compound & case & functional & remark & E$_{t}$ − E$_{v}$ (+1/-1), GaN [eV] \\
\hline
interstitial H at the interfaces of SiO$_{2}$ on both polar surfaces of GaN & 1.8 Å into the amorphous SiO2 from interface 1, the Ga face, (0001), of GaN against SiO2, bonded to 1 O at charge +1, bonded to 1 Ga at charge -1 & DFT-r2SCAN & one site in one model; the same calculation in HSE06 missed its lab check & 1.87 \\